Simulation summary

We ran r²SCAN on ordered W0.375Mo0.625 (Pmm2, No. 25) and found that its maximum ρλ over the transport axes is 7.70 ×10⁻¹⁶ Ω m². When Pt5Fe4Mo (P4/mmm, No. 123) is calculated with r²SCAN, the maximum ρλ over the transport axes is 43.2 ×10⁻¹⁶ Ω m². When Ir4BaB4 (P42/n, No. 86) is calculated with r²SCAN, the maximum ρλ over the transport axes is 38.3 ×10⁻¹⁶ Ω m². We ran r²SCAN on Al2Au4MgSr (R-3m, No. 166) and found that its maximum ρλ over the transport axes is 28.6 ×10⁻¹⁶ Ω m².